Computed values

Within PBE0-D3(BJ)/SMD//B3LYP-D4, the aqueous cleavage of the Si-Ge bond of Si(OSiH3)(GeH3)2-GeH3 (a cluster model of SiGe under its native oxide) by HF (3 further explicit waters, etchant at 1 mol/L, associative path) (remark: this method missed its lab check) is found to have a complexation free energy at 25 °C (reactant complex minus separated reactants) of 25.5 kJ mol⁻¹, a free energy of TS1 with respect to the isolated reactants at 25 °C (Si–F formation with 2 H transfers) of 70.3 kJ mol⁻¹, a Gibbs free energy of the intermediate (adduct) relative to the separated reactants at 25 °C of 67.0 kJ mol⁻¹, a ΔG‡ of the second TS (Si–Ge scission with H transfer, 25 °C) measured from the separated reactants of 86.3 kJ mol⁻¹ and a ΔG_PC relative to isolated reactants (T = 25 °C) of -31.8 kJ mol⁻¹.
Within ωB97M-V/C-PCM//B3LYP-D4, H₃PO₄-induced Si–N bond scission at the Si(NH₂)₂-NH unit of the silicon nitride model ring Si(NH₂)₂NH(SiH₂NH)₂ in water (3 added explicit waters, c(etchant) = 1 mol/L, along the associative path) (remark: this method missed its lab check) is found to have a complexation free energy at 25 °C (reactant complex minus separated reactants) of -1.0 kJ mol⁻¹, a first transition-state free energy referenced to the reactants at infinite separation (silicon–oxygen bond formation, 25 °C) of 12.4 kJ mol⁻¹, a G_rel of the 1st intermediate (adduct, T = 25 °C, referenced to separated reactants) of -11.4 kJ mol⁻¹, a relative Gibbs energy of the adduct INT2 (25 °C, separated reactants as zero) of -32.1 kJ mol⁻¹, a Gibbs free energy change from the isolated reactants to transition state 3 (silicon–nitrogen bond scission) at 25 °C of -19.8 kJ mol⁻¹ and a ΔG_PC relative to isolated reactants (T = 25 °C) of -72.3 kJ mol⁻¹.
the aqueous oxidation of the Si-Si bond of Si(OSiH3)(SiH3)(OH)-SiH3 (a cluster model of silicon with oxygen) by H2O2 (reactants plus 3 explicit H2O, etchant conc. 1 M, multistep oxidative route) was studied in ωB97M-V/SMD//B3LYP-D4 (remark: this method missed its lab check), where its complexation free energy at 25 °C (reactant complex minus separated reactants) equals 24.9 kJ mol⁻¹, its free energy of TS1 with respect to the isolated reactants at 25 °C (Si–O formation with 3 H transfers) equals 75.8 kJ mol⁻¹, its Gibbs free energy of the intermediate (adduct) relative to the separated reactants at 25 °C equals 66.6 kJ mol⁻¹, its TS2 free energy at 25 °C referenced to infinitely separated reactants (Si-O bond making, Si-Si and O-O bond breaking, 3 H transfers) equals 96.1 kJ mol⁻¹ and its ΔG_PC relative to isolated reactants (T = 25 °C) equals -527.6 kJ mol⁻¹.
the H₂SO₄-aided aqueous reaction of water with the SiO₂ model cluster Si(OH)F₂-OSiH₃ that breaks the Si–O bond (associative reaction path, 1 M etchant as a preformed complex, 3 added explicit waters) was studied in LC-ωPBE-D3(BJ)/SMD//B3LYP-D4 (remark: this method missed its lab check), where its complexation free energy at 25 °C (reactant complex minus separated reactants) equals 14.5 kJ mol⁻¹, its first transition-state free energy referenced to the reactants at infinite separation (silicon–oxygen bond formation, 25 °C) equals 56.5 kJ mol⁻¹, its G_rel of the 1st intermediate (adduct, T = 25 °C, referenced to separated reactants) equals 30.8 kJ mol⁻¹, its free energy of the second transition state (2 hydrogen transfers) with respect to the isolated reactants at 25 °C equals 46.5 kJ mol⁻¹, its relative Gibbs energy of the adduct INT2 (25 °C, separated reactants as zero) equals 42.3 kJ mol⁻¹ and its Gibbs free energy change from the isolated reactants to transition state 3 (silicon–oxygen bond scission) at 25 °C equals 47.3 kJ mol⁻¹.
the aqueous cleavage of the Sn-O bond of Sn(OH)3-OZn(OH)(H2O)2 (a cluster model of an oxide of In, Ga, Zn or Sn, such as IGZO or ITO) by H2O2 (keeping its O-O bond) (extra explicit waters: 3, etchant: 1 M, path: new group binds to the metal first) was studied in ωB97M-V/SMD//B3LYP-D4 (remark: this method missed its lab check; includes the metal's uptake of water; the metal may hold too few waters; forms with a further bridge, which can be much lower, were left out), where its complexation free energy at 25 °C (reactant complex minus separated reactants) equals -86.6 kJ mol⁻¹, its ΔG_TS1 referenced to the separate reactants (Sn–O bond making and H transfer, T = 25 °C) equals -56.6 kJ mol⁻¹, its free energy of intermediate 1 (bond not yet cleaved, new ligand other than water bound to the metal) at 25 °C with respect to the separated reactants equals -103.1 kJ mol⁻¹, its free energy of the second transition state (2 hydrogen transfers) with respect to the isolated reactants at 25 °C equals -41.4 kJ mol⁻¹, its Gibbs free energy of the second intermediate (bond intact, new non-water ligand on the metal) relative to the separated reactants at 25 °C equals -49.5 kJ mol⁻¹ and its Gibbs free energy change from the isolated reactants to transition state 3 (tin–oxygen bond scission) at 25 °C equals -43.1 kJ mol⁻¹.
the aqueous cleavage of the Si-N bond of Si(OH)3-NH2 (a cluster model of silicon nitride) by F⁻ (4 further explicit waters, etchant at 1 mol/L, associative path) was studied in ωB97M-V/C-PCM//B3LYP-D4 (remark: this method missed its lab check), where its complexation free energy at 25 °C (reactant complex minus separated reactants) equals 6.0 kJ mol⁻¹, its first transition-state free energy referenced to the reactants at infinite separation (silicon–fluorine bond formation, 25 °C) equals 40.9 kJ mol⁻¹, its G_rel of the 1st intermediate (adduct, T = 25 °C, referenced to separated reactants) equals 24.7 kJ mol⁻¹, its free energy of the hydrogen-transfer transition state TS2 with respect to the isolated reactants at 25 °C equals 34.9 kJ mol⁻¹, its relative Gibbs energy of the adduct INT2 (25 °C, separated reactants as zero) equals 16.6 kJ mol⁻¹ and its ΔG(separated reactants → H-transfer TS3) at 25 °C equals 19.3 kJ mol⁻¹.
Within ωB97M-V/C-PCM//B3LYP-D4, NH₄⁺-assisted cleavage by F⁻ of the Si–O bond in a Si(OSiH₃)₂F-OSiH₃ cluster representing SiO₂ in water (associative reaction path, 1 M etchant as a preformed complex, 3 added explicit waters) (remark: this method missed its lab check) is found to have a complexation free energy at 25 °C (reactant complex minus separated reactants) of 26.6 kJ mol⁻¹, a first transition-state free energy referenced to the reactants at infinite separation (silicon–fluorine bond formation, 25 °C) of 27.9 kJ mol⁻¹, a G_rel of the 1st intermediate (adduct, T = 25 °C, referenced to separated reactants) of 5.2 kJ mol⁻¹, a relative free energy of TS2 at 25 °C (Si-O bond formation, separated reactants taken as zero) of 39.8 kJ mol⁻¹, a relative Gibbs energy of the adduct INT2 (25 °C, separated reactants as zero) of 31.8 kJ mol⁻¹ and a ΔG(separated reactants → TS3) at 25 °C with 3 H transfers in TS3 of 77.3 kJ mol⁻¹.
Within ωB97M-V/SMD//B3LYP-D4, the aqueous cleavage of the Y-O bond of Y(OH)2(H2O)-OSi(OH)3 (a cluster model of a silicate of Y) by water (hydrolyzed in pure water, 3 more waters included explicitly) (remark: this method missed its lab check; includes the metal's uptake of water; the metal may hold too few waters; forms with a further bridge, which can be much lower, were left out) is found to have a complexation free energy at 25 °C (reactant complex minus separated reactants) of -44.2 kJ mol⁻¹, a free energy barrier to Y–O bond breaking measured from the isolated reactants at 25 °C of 4.3 kJ mol⁻¹ and a ΔG_PC relative to isolated reactants (T = 25 °C) of -25.2 kJ mol⁻¹.
Within ωB97M-V/SMD//B3LYP-D4, the aqueous cleavage of the Si-Si bond of SiH(SiH3)(OH)-SiH3 (a cluster model of silicon) by F⁻ (3 further explicit waters, etchant at 1 mol/L, associative path) (remark: this method missed its lab check) is found to have a complexation free energy at 25 °C (reactant complex minus separated reactants) of 21.8 kJ mol⁻¹, a first transition-state free energy referenced to the reactants at infinite separation (silicon–fluorine bond formation, 25 °C) of 41.6 kJ mol⁻¹, a G_rel of the 1st intermediate (adduct, T = 25 °C, referenced to separated reactants) of 31.5 kJ mol⁻¹, a G(INT2) − G(separated reactants) at 25 °C (bond broken, new group on the center) of 46.4 kJ mol⁻¹ and a ΔG_PC relative to isolated reactants (T = 25 °C) of -63.9 kJ mol⁻¹.
Within ωB97M-V/SMD//B3LYP-D4, the aqueous cleavage of the Sn-O bond of Sn(OH)3-OGa(OH)2(H2O) (a cluster model of an oxide of In, Ga, Zn or Sn, such as IGZO or ITO) by water (hydrolyzed in pure water, 3 more waters included explicitly) (remark: this method missed its lab check; includes the metal's uptake of water; the metal may hold too few waters; forms with a further bridge, which can be much lower, were left out) is found to have a complexation free energy at 25 °C (reactant complex minus separated reactants) of -63.5 kJ mol⁻¹, a free energy barrier to Sn–O bond breaking measured from the isolated reactants at 25 °C of -17.8 kJ mol⁻¹ and a ΔG_PC relative to isolated reactants (T = 25 °C) of -32.2 kJ mol⁻¹.
Within LC-ωPBE-D3(BJ)/SMD//B3LYP-D4, aqueous-phase Ge–O bond scission by F⁻ in the GeF₃-OSiH₃ model cluster for the oxide of SiGe (3 added explicit waters, c(etchant) = 1 mol/L, along the associative path) (remark: this method missed its lab check) is found to have a complexation free energy at 25 °C (reactant complex minus separated reactants) of 42.5 kJ mol⁻¹, a G_rel of the 1st intermediate (adduct, T = 25 °C, referenced to separated reactants) of -47.4 kJ mol⁻¹, a Gibbs energy at 25 °C of the 2nd TS (Ge–F bond formation, 3 hydrogen transfers) minus that of the separated reactants of -26.7 kJ mol⁻¹, a relative Gibbs energy of the adduct INT2 (25 °C, separated reactants as zero) of -73.8 kJ mol⁻¹, a ΔG(separated reactants → TS3) at 25 °C with 2 H transfers in TS3 of -48.3 kJ mol⁻¹ and a Gibbs energy ΔG at 25 °C of the third intermediate (an adduct) referenced to infinitely separated reactants of -57.6 kJ mol⁻¹.
Within r2SCAN-D4/SMD//B3LYP-D4, the reaction in which H₂O₂ oxidizes the Si-Si bond of the silicon model cluster SiH₂(OH)-SiF₃ in water (reactants plus 3 explicit H2O, etchant conc. 1 M, multistep oxidative route) (remark: this method missed its lab check) is found to have a complexation free energy at 25 °C (reactant complex minus separated reactants) of 17.3 kJ mol⁻¹, a ΔG_TS1 referenced to the separate reactants (Si–O bond making and H transfer, T = 25 °C) of 9.0 kJ mol⁻¹, a ΔG of the pre-cleavage intermediate measured from the separated reactants at 25 °C of 10.7 kJ mol⁻¹, a Gibbs free energy change from the separate reactants to transition state 2 (Si–O bond formation, Si–Si and O–O bond rupture, H transfer) at 25 °C of 1.0 kJ mol⁻¹ and a ΔG_PC relative to isolated reactants (T = 25 °C) of -562.0 kJ mol⁻¹.
Within LC-ωPBE-D3(BJ)/SMD//B3LYP-D4, the aqueous cleavage of the Si-Si bond of Si(OSiH3)3-SiH3 (a cluster model of silicon under its native oxide) by HF (3 added explicit waters, c(etchant) = 1 mol/L, along the associative path) (remark: this method missed its lab check) is found to have a complexation free energy at 25 °C (reactant complex minus separated reactants) of 33.7 kJ mol⁻¹, a free energy of TS1 with respect to the isolated reactants at 25 °C (Si–F formation with 2 H transfers) of 62.0 kJ mol⁻¹, a G_rel of the 1st intermediate (adduct, T = 25 °C, referenced to separated reactants) of 56.4 kJ mol⁻¹, a Gibbs energy change from the separated reactants to transition state 2 (Si–Si bond scission) at 25 °C of 115.4 kJ mol⁻¹, a G(INT2) − G(separated reactants) at 25 °C (bond broken, new group on the center) of 102.5 kJ mol⁻¹ and a ΔG(separated reactants → H-transfer TS3) at 25 °C of 102.4 kJ mol⁻¹.
the reaction in which H₂O₂ oxidizes the Si-Si bond of the silicon model cluster Si(SiH₃)₂(OH)-SiH₃ in water (1 further explicit water, etchant at 1 mol/L, multistep oxidation) was studied in DLPNO-CCSD(T)/CBS//B3LYP-D4 plus ωB97M-V/SMD solvation (remark: this method missed its lab check), where its complexation free energy at 25 °C (reactant complex minus separated reactants) equals 28.3 kJ mol⁻¹, its free energy of TS1 with respect to the isolated reactants at 25 °C (Si–O formation with 2 H transfers) equals 127.2 kJ mol⁻¹, its Gibbs free energy of the intermediate (adduct) relative to the separated reactants at 25 °C equals 108.4 kJ mol⁻¹, its TS2 free energy at 25 °C referenced to infinitely separated reactants (Si-O bond making, Si-Si and O-O bond breaking, 2 H transfers) equals 126.9 kJ mol⁻¹ and its ΔG_PC relative to isolated reactants (T = 25 °C) equals -505.7 kJ mol⁻¹.
Within PBE0-D3(BJ)/SMD//B3LYP-D4, neutral Ga–O bond hydrolysis in Ga(OH)F(H₂O)–OGa(OH)₂(H₂O) (Ga₂O₃ cluster model) in water (hydrolyzed in pure water, 3 more waters included explicitly) (remark: this method missed its lab check; includes the metal's uptake of water; the metal may hold too few waters; forms with a further bridge, which can be much lower, were left out) is found to have a complexation free energy at 25 °C (reactant complex minus separated reactants) of -17.1 kJ mol⁻¹, a free energy barrier to Ga–O bond breaking measured from the isolated reactants at 25 °C of 14.1 kJ mol⁻¹ and a ΔG_PC relative to isolated reactants (T = 25 °C) of -10.1 kJ mol⁻¹.
SiGe oxide etching by OH⁻(aq) (cluster GeF₃-OSiH₃, Ge-O bond broken) (3 added explicit waters, c(etchant) = 1 mol/L, along the associative path) was studied in ωB97M-V/C-PCM//B3LYP-D4 (remark: this method missed its lab check), where its complexation free energy at 25 °C (reactant complex minus separated reactants) equals 45.5 kJ mol⁻¹, its G_rel of the 1st intermediate (adduct, T = 25 °C, referenced to separated reactants) equals -130.8 kJ mol⁻¹, its relative free energy of TS2 at 25 °C (Ge-O bond formation, separated reactants taken as zero) equals -118.3 kJ mol⁻¹, its relative Gibbs energy of the adduct INT2 (25 °C, separated reactants as zero) equals -133.4 kJ mol⁻¹, its ΔG(separated reactants → TS3) at 25 °C with 2 H transfers in TS3 equals -100.0 kJ mol⁻¹ and its Gibbs energy ΔG at 25 °C of the third intermediate (an adduct) referenced to infinitely separated reactants equals -114.5 kJ mol⁻¹.
Within ωB97M-V/SMD//B3LYP-D4, the aqueous cleavage of the Si-N bond of Si(NH2)3-NHCH3 (a cluster model of SiCN) by acid hydrolysis with H3O⁺ (3 further explicit waters, etchant at 1 mol/L, associative path) (remark: this method missed its lab check) is found to have a complexation free energy at 25 °C (reactant complex minus separated reactants) of -34.3 kJ mol⁻¹, a first transition-state free energy referenced to the reactants at infinite separation (silicon–oxygen bond formation, 25 °C) of -12.3 kJ mol⁻¹, a G_rel of the 1st intermediate (adduct, T = 25 °C, referenced to separated reactants) of -23.5 kJ mol⁻¹, a free energy of the second transition state (3 hydrogen transfers) with respect to the isolated reactants at 25 °C of -9.6 kJ mol⁻¹, a relative Gibbs energy of the adduct INT2 (25 °C, separated reactants as zero) of -96.7 kJ mol⁻¹ and a Gibbs free energy change from the isolated reactants to transition state 3 (silicon–nitrogen bond scission) at 25 °C of -55.1 kJ mol⁻¹.
the aqueous cleavage of the Si-F bond of Si(SiH3)3-F (a cluster model of silicon after a halogen's etch) by acid hydrolysis with H3O⁺ (3 further explicit waters, etchant at 1 mol/L, direct path with no adduct) was studied in ωB97M-V/C-PCM//B3LYP-D4 (remark: this method missed its lab check; probably too high, as the hydronium must stay beside the bond), where its complexation free energy at 25 °C (reactant complex minus separated reactants) equals 43.4 kJ mol⁻¹ and its ΔG_PC relative to isolated reactants (T = 25 °C) equals 73.9 kJ mol⁻¹.
Within ωB97M-V/C-PCM//B3LYP-D4, Ge-O bond breaking by HF₂⁻(aq) in GeO₂ modeled as a Ge(OH)₂F-OGe(OH)₃ cluster (3 added explicit waters, c(etchant) = 1 mol/L, along the associative path) (remark: this method missed its lab check) is found to have a complexation free energy at 25 °C (reactant complex minus separated reactants) of 6.2 kJ mol⁻¹, a ΔG_TS1 referenced to the separate reactants (Ge–F bond making and H transfer, T = 25 °C) of 15.8 kJ mol⁻¹, a G_rel of the 1st intermediate (adduct, T = 25 °C, referenced to separated reactants) of -32.2 kJ mol⁻¹, a Gibbs free energy ΔG at 25 °C of the second transition state, in which the Ge–F bond forms and hydrogen is transferred, referenced to infinitely separated reactants of 9.7 kJ mol⁻¹, a relative Gibbs energy of the adduct INT2 (25 °C, separated reactants as zero) of -15.7 kJ mol⁻¹ and a Gibbs energy ΔG at 25 °C of the third intermediate (an adduct) referenced to infinitely separated reactants of -25.2 kJ mol⁻¹.
Within ωB97M-V/C-PCM//B3LYP-D4, In-O bond breaking by HF₂⁻(aq) in In₂O₃ modeled as an InF₂(H₂O)-OIn(OH)₂(H₂O) cluster (extra explicit waters: 3, etchant: 1 M, path: new group binds to the metal first) (remark: this method missed its lab check; includes the metal's uptake of water; the metal may hold too few waters; forms with a further bridge, which can be much lower, were left out) is found to have a complexation free energy at 25 °C (reactant complex minus separated reactants) of -78.4 kJ mol⁻¹, a first transition-state free energy referenced to the reactants at infinite separation (indium–fluorine bond formation, 25 °C) of -67.7 kJ mol⁻¹, a free energy of intermediate 1 (bond not yet cleaved, new ligand other than water bound to the metal) at 25 °C with respect to the separated reactants of -128.1 kJ mol⁻¹, a relative free energy of TS2 at 25 °C (In-F bond formation, separated reactants taken as zero) of -77.1 kJ mol⁻¹, a Gibbs free energy of the second intermediate (bond intact, new non-water ligand on the metal) relative to the separated reactants at 25 °C of -136.8 kJ mol⁻¹ and a Gibbs free energy change from the isolated reactants to transition state 3 (indium–oxygen bond scission) at 25 °C of -82.5 kJ mol⁻¹.
Si-O bond breaking by H₃PO₄(aq) in SiO₂ modeled as a SiF₃-OSi(OH)₃ cluster (3 added explicit waters, c(etchant) = 1 mol/L, along the associative path) was studied in r2SCAN-D4/SMD//B3LYP-D4 (remark: this method missed its lab check), where its complexation free energy at 25 °C (reactant complex minus separated reactants) equals 8.0 kJ mol⁻¹, its ΔG_TS1 referenced to the separate reactants (Si–O bond making and H transfer, T = 25 °C) equals 10.2 kJ mol⁻¹, its G_rel of the 1st intermediate (adduct, T = 25 °C, referenced to separated reactants) equals 0.2 kJ mol⁻¹, its relative free energy of TS2 at 25 °C (Si-O bond formation, separated reactants taken as zero) equals 25.7 kJ mol⁻¹, its relative Gibbs energy of the adduct INT2 (25 °C, separated reactants as zero) equals 12.8 kJ mol⁻¹ and its Gibbs energy ΔG at 25 °C of the third intermediate (an adduct) referenced to infinitely separated reactants equals 12.2 kJ mol⁻¹.
Within ωB97M-V/C-PCM//B3LYP-D4, the aqueous oxidation of the Si-Si bond of Si(OH)3-SiH3 (a cluster model of silicon) by HO2⁻ (2 further explicit waters, etchant at 1 mol/L, multistep oxidation) (remark: this method missed its lab check) is found to have a complexation free energy at 25 °C (reactant complex minus separated reactants) of -17.1 kJ mol⁻¹, a first transition-state free energy referenced to the reactants at infinite separation (silicon–oxygen bond formation, 25 °C) of 7.3 kJ mol⁻¹, a Gibbs free energy of the intermediate (adduct) relative to the separated reactants at 25 °C of -8.8 kJ mol⁻¹, a Gibbs free energy change from the separate reactants to transition state 2 (Si–O bond formation, Si–Si and O–O bond rupture, H transfer) at 25 °C of 11.3 kJ mol⁻¹ and a ΔG_PC relative to isolated reactants (T = 25 °C) of -561.6 kJ mol⁻¹.
the aqueous cleavage of the Si-N bond of Si(NH2)2(OH)-NHSiH3 (a cluster model of silicon nitride) by OH⁻ (3 further explicit waters, etchant at 1 mol/L, associative path) was studied in ωB97M-V/C-PCM//B3LYP-D4 (remark: this method missed its lab check), where its complexation free energy at 25 °C (reactant complex minus separated reactants) equals 0.7 kJ mol⁻¹, its first transition-state free energy referenced to the reactants at infinite separation (silicon–oxygen bond formation, 25 °C) equals 51.6 kJ mol⁻¹, its G_rel of the 1st intermediate (adduct, T = 25 °C, referenced to separated reactants) equals 26.8 kJ mol⁻¹, its free energy of the hydrogen-transfer transition state TS2 with respect to the isolated reactants at 25 °C equals 61.3 kJ mol⁻¹, its relative Gibbs energy of the adduct INT2 (25 °C, separated reactants as zero) equals 60.9 kJ mol⁻¹ and its ΔG_PC relative to isolated reactants (T = 25 °C) equals -20.9 kJ mol⁻¹.
the Zr-O bond-breaking reaction in aqueous etching of Zr silicate by the F⁻ ion (cluster model Zr(OH)₃-OSi(OH)₃) (extra explicit waters: 3, etchant: 1 M, path: new group binds to the metal first) was studied in LC-ωPBE-D3(BJ)/SMD//B3LYP-D4 (remark: this method missed its lab check; includes the metal's uptake of water; the metal may hold too few waters; forms with a further bridge, which can be much lower, were left out), where its complexation free energy at 25 °C (reactant complex minus separated reactants) equals -31.2 kJ mol⁻¹, its first transition-state free energy referenced to the reactants at infinite separation (zirconium–fluorine bond formation, 25 °C) equals 8.6 kJ mol⁻¹, its free energy of intermediate 1 (bond not yet cleaved, new ligand other than water bound to the metal) at 25 °C with respect to the separated reactants equals -53.3 kJ mol⁻¹, its free energy of the second transition state (2 hydrogen transfers) with respect to the isolated reactants at 25 °C equals -17.8 kJ mol⁻¹, its Gibbs free energy of the second intermediate (bond intact, new non-water ligand on the metal) relative to the separated reactants at 25 °C equals -26.3 kJ mol⁻¹ and its Gibbs free energy change from the isolated reactants to transition state 3 (zirconium–oxygen bond scission) at 25 °C equals -4.2 kJ mol⁻¹.